1. gaseous SeI, name: selenium monoiodide: ωB97M-V//ωB97X-D3(BJ) Se(4p) character of the attached electron's orbital at the anion's equilibrium geometry 87 %, I(5p) character of the attached electron's orbital at the anion's equilibrium geometry 12 %, √⟨r²⟩ of the excess-electron orbital at the anion's equilibrium structure 1.8 Å
2. reaction IrCp(CO)2(g) + 5/2 N2H4(g) → Ir(s) + 5 HCN(g) + 2 CO(g) + 5 H2(g): ωB97M(2) with measured sublimation enthalpies (remark: the same calculation in ωB97M-V missed its lab check) reaction enthalpy at 298 K 4.70 eV
3. Mo(NMe2)4 adsorbed on bare α-MoO3(010), coverage 0.77 per nm², intact: r2SCAN+rVV10 (remark: not checked against measurements; electrons probably enter the slab's conduction band, so it's sensitive to the cell and method) adsorption energy E_ads (negative = exothermic) -2.83 eV
4. monoclinic ZrO2 [P21/c], La on Zr's site, charge +1, spin 1, about C1 symmetry, nucleus: Zr with 7 O at 2.01 to 2.35 Å, 2.13 Å from the atom with the most spin: HSE06 hybrid DFT (remark: a lower, rearranged state exists; the isotropic part is numerically unsure by about 3 MHz; the isotropic part lacks core polarization) ⁹¹Zr Fermi contact term A_iso 7.62 MHz